Computed values

rutile-phase TiO2 containing 2 Al in place of Ti and 1 vacant O site per 8 formula units, lowest arrangement found, (101) film strained 50% of the way to the lattice of SnO2, space group P1, the ideal rutile cell's axes, single domain at 0 K and fixed strain by DFT-PBEsol (remark: the same calculation in r2SCAN+rVV10 missed its lab check; the cell is polar, so this may be a frozen ferroelectric's response; undoped rutile TiO2 comes out much too soft) -> mean static permittivity 54.6, static permittivity normal to the film 77.7, static permittivity along a 28.8, static permittivity along b 30.6, static permittivity along c 104
ZrO2 in the tetragonal P42/nmc structure with Ba replacing 3.12% of the cations, charge-balanced by vacancies on 1.56% of the O sites, lattice-matched to the polar phase's (111) plane under -2% biaxial strain, own minimum-energy orientation, cation disorder from a single Zr31BaO63 SQS by DFT (LDA) (remark: the same calculation in r2SCAN+rVV10 missed its lab check) -> mean static permittivity (at fixed strain) 39.7, static permittivity normal to the film (at fixed strain, with its fourfold axis at about 55° to the film's normal) 45.1, lowest principal static permittivity (at fixed strain) 23.1, middle principal static permittivity (at fixed strain) 38.3, highest principal static permittivity (at fixed strain) 57.6
anatase polymorph of TiO2 with 1 O-site vacancy and substitution of 1 Ti by Zn per 8 formula units, stress-free monoclinic cell (Cm), most stable ordering examined, axes of the anatase prototype with a ≤ b, constant-strain values for one domain at 0 K by DFT (LDA) (remark: the same calculation in r2SCAN+rVV10 missed its lab check; the cell is polar, so this may be a frozen ferroelectric's response) -> mean static permittivity 39.7, static permittivity along a 33.3, static permittivity along b 63.1, static permittivity along c 22.6
Hf0.5Zr0.5O2 in the tetragonal P42/nmc structure with Ga replacing 6.25% of the cations and F replacing 3.12% of the anions, fully relaxed, single Hf15Zr15Ga2O62F2 SQS by DFT-PBEsol (remark: the same calculation in r2SCAN+rVV10 missed its lab check; the tetragonal cell is distorted, and is tetragonal only on average; the cell is held, and may deform if free; the atoms moved further after the cell was relaxed, which leaves some stress) -> mean static permittivity (at fixed strain) 37.4, lowest principal static permittivity (at fixed strain) 19.8, middle principal static permittivity (at fixed strain) 40.3, highest principal static permittivity (at fixed strain) 52.0
polar orthorhombic (Pca21) Hf0.5Zr0.5O2 with Sc on 12.5% of the cation sites and Ta on 12.5% of the cation sites, fully relaxed, single Hf12Zr12Sc4Ta4O64 SQS by DFT-PBEsol -> mean static permittivity (at fixed strain) 25.1, static permittivity along the long axis a (at fixed strain) 22.2, static permittivity along b (at fixed strain) 27.6, static permittivity along the polar axis c (at fixed strain) 25.4
m-HfO2 (space group P21/c) with uncompensated oxygen vacancies at 4.69% of oxygen sites, Hf32O61 supercell, cell shape and volume relaxed to zero stress by DFT-PBEsol (remark: not checked against measurements) -> mean static permittivity (at fixed strain) 18.7, mean optical permittivity 5.69, lowest principal static permittivity (at fixed strain) 15.2, middle principal static permittivity (at fixed strain) 19.4, highest principal static permittivity (at fixed strain) 21.6
rutile TiO2 with 1 Ti replaced by Al and 1 O by Cl in a supercell of 8 formula units, lowest-energy config. found, zero-stress cell, s.g. Cm, ideal-rutile axes a ≤ b, monodomain, const. strain, 0 K by DFT (LDA) (remark: the same calculation in r2SCAN+rVV10 missed its lab check; the cell is polar, so this may be a frozen ferroelectric's response; undoped rutile TiO2 comes out much too soft) -> mean static permittivity 79.1, static permittivity along a 71.0, static permittivity along b 71.0, static permittivity along c 95.3
m-phase HfO2 (P21/c) containing yttrium at 6.25% and niobium at 6.25% of all cations, lattice-matched to the polar phase's (001) plane under -2% biaxial strain, own minimum-energy orientation, cation disorder from a single Hf28Y2Nb2O64 SQS by DFT (LDA) (remark: not checked against measurements) -> mean static permittivity (at fixed strain) 17.4, static permittivity normal to the film (at fixed strain, with its long axis along the film's normal and its twofold axis in the film's plane) 14.7, mean optical permittivity 5.12, lowest principal static permittivity (at fixed strain) 14.4, middle principal static permittivity (at fixed strain) 18.3, highest principal static permittivity (at fixed strain) 19.4